r2SCAN predicts that (210) cleavage of NaCl (common salt) (Fm-3m, no. 225) (cleaved between atomic layers 1.25 Å apart, each surface terminated by both Na and Cl) has an energy per unit area to pull the two half-crystals rigidly apart by 0.15 Å of 0.020 J/m^2, an energy per unit area to pull the two half-crystals rigidly apart by 0.3 Å of 0.065 J/m^2, an energy per unit area to pull the two half-crystals rigidly apart by 0.45 Å of 0.123 J/m^2, an energy per unit area to pull the two half-crystals rigidly apart by 0.56 Å of 0.168 J/m^2, an energy per unit area to pull the two half-crystals rigidly apart by 0.6 Å of 0.185 J/m^2 and an energy per unit area to pull the two half-crystals rigidly apart by 0.8 Å of 0.268 J/m^2. PBE0-D3(BJ) gives the gas-phase reaction AlH2(dmap) → AlH(CH3N(CH3)CH2CH(CH2)O) + H2 (dmap: 1-dimethylamino-2-propoxide) (remark: not checked against measurements) a molar reaction enthalpy at 298 K of 134.5 kJ mol⁻¹ and a ΔrS at 298 K, 1 bar of 104 J/(mol K). rev-vdW-DF2 gives the decomposition step of surface-bound cyclic CH2CH2CH2CH2CH2 to cyclic CH2CH2CH2CH2CH plus adsorbed H on Mo(321) (remark: this method missed its lab check) an activation energy from the adsorbed reactant of 0.35 eV and a transition-state energy referenced to the vapour-phase reactant of -0.30 eV. ωB97M-V//PBE0-D3(BJ) gives the gas-phase reaction SnCl4(AsH3) → SnCl4 + AsH3 (remark: not checked against measurements; a ligand is only loosely held) a bond dissociation enthalpy, ΔH_298 of 7.9 kJ mol⁻¹, a reaction free energy at 298 K and 1 bar of -24 kJ mol⁻¹, a reaction free energy at 500 K and 1 bar of -49 kJ mol⁻¹ and a reaction free energy at 700 K and 1 bar of -74 kJ mol⁻¹.